Computed values

a supported Re_4 cluster on bare m-HfO2(-111) (most stable 3D or vertical isomer) was studied in r2SCAN+rVV10, where its shortest Re-Re distance within the cluster equals 2.26 Å, its shortest distance to a surface O atom equals 2.00 Å, its net Bader charge on the cluster equals 0.40 e, its net Hirshfeld spin moment on the cluster equals 0.0 μB and its adhesion energy against the free cluster frozen in this shape (positive if bound) equals 6.77 eV.
ZnO(10-10)-supported Re_6 (clean surface, wurtzite phase) (lowest in energy among the flat-lying isomers) was studied in r2SCAN+rVV10, where its shortest Re-Re distance within the cluster equals 2.23 Å, its shortest distance to a surface O atom equals 1.95 Å, its net Bader charge on the cluster equals 1.34 e, its net Hirshfeld spin moment on the cluster equals 1.4 μB and its adhesion energy against the free cluster frozen in this shape (positive if bound) equals 10.26 eV.